Calculated properties

Ga9Zn2Ca3 (C2/m), point defect In_{Ga} (12-fold site), 1 out of 18 by r²SCAN -> DOS within ~0.4 eV of E_F 0.310 states/eV per atom
Li3As (P6_3/mmc), (0001)-oriented surface, film thickness 3.9 Å by r²SCAN -> E_vac − E_VBM 3.0 eV
RuTa3 (Pm-3n), point defect Zr_{Ta}, 1 out of 24 by HSE06 -> DOS within ~0.4 eV of E_F 0.487 states/eV per atom
Fe3Zr2Si (P6_3/mmc), (10-10)-oriented surface, film thickness 8.5 Å by HISS (remark: doubtful: it includes the strain energy of another functional's geometry) -> surface energy 2.0 J/m^2
Al3NiTi12 (P4/mmm), point defect Ge_{Al} (site 2 of 2), 1 out of 6 by PBEsol -> DOS within ~0.4 eV of E_F 1.221 states/eV per atom
Al10Ba7 (R-3m), neutral point defect V_{Ba} (13-fold site), 34-atom host supercell by PBEsol -> DOS within ~0.4 eV of E_F 0.535 states/eV per atom
KO2Cl (Cmcm), Br substituting for Cl, 1 in 8 by r²SCAN -> substitution energy 0.2 eV
Cu2Li2TeO6 (C2/m), neutral point defect V_{Cu}, vs. pure elements, 33 atoms/cell by PBEsol -> ΔE_f 1.4 eV
RhMo5Nb6 (C2/m) by MGGAC -> DOS within ~0.4 eV of E_F 0.574 states/eV per atom
Ba2Ag (I4/mmm), (110) surface, 11.5 Å film by HSEsol+SOC (remark: doubtful: it includes the strain energy of another functional's geometry) -> surface energy 0.4 J/m^2
β-WP2, point defect Li_{W}, x_Li = 8.33% by BEEF-vdW -> DOS within ~0.4 eV of E_F 0.230 states/eV per atom
La2AsBi (R-3m), (10-10) surface, 7.7 Å film by r²SCAN -> vacuum work function 3.2 eV
In4P3Sb (R3m), (11-20)-oriented surface, film thickness 8.5 Å by PBEsol -> E_vac − E_VBM 5.0 eV
ScPd2In2 (P-3m1), (0001) surface, 16.4 Å film by WC -> DOS within ~0.2 eV of E_F 0.428 states/eV per atom
Ga5P4As (I-4m2), (100) surface, 5.8 Å film by r²SCAN -> electron affinity 4.9 eV
OsPuB4 (Cmmm) by LDA (remark: not the ground state) -> net spin moment 0.7 μ_B/atom
Al3Ga4As7 (C2) by PBEsol -> unit cell dimension a 12.69 Å, b 5.671 Å, cell length c 8.968 Å
Al3IrCa3Si2, (10-10) film, around 12 Å in thickness, indices relative to the ordered structure's axes, outermost Ca exchanged for Sr by HSE06 -> vacuum work function 2.5 eV
B20 NiSi, point defect Be_{Si}, x_Be = 25% by r²SCAN -> unit cell dimension a 4.381 Å, mean distance between the dopant and its 7 nearest neighbours 2.349 Å, per-atom volume change ΔV/V_0 -5.556 %
Pb5S2SeTe2 (C2/m), neutral point defect V_{Te}, 30-atom host supercell by HSE06 -> average outward displacement of the defect's nearest neighbors -0.105 Å, maximum host-atom displacement Δr_max 0.373 Å
CuMg5, (10-10) film, ~9 Å slab cut parallel to the {11-20} planes of the hexagonal parent structure by TM -> vacuum work function 3.5 eV
TiMgLi2O4 (I-4m2), neutral point defect Li_{i}, 40-atom host supercell by HSE06 -> computed width of the largest electronic gap close to E_F 3.304 eV, computed energy of the lowest unoccupied state relative to the highest occupied state 0.000 eV
Al2CoRu2 (I4/mmm), (101)-oriented surface, film thickness 9.0 Å by r²SCAN (remark: doubtful) -> net spin moment 0.7 μ_B/atom
AlGa3P3Sb (P3m1), point defect Ni_{Ga} (site 2 of 6), 1 out of 18 by HSEsol (remark: doubtful) -> M_tot per cell 1.001 μ_B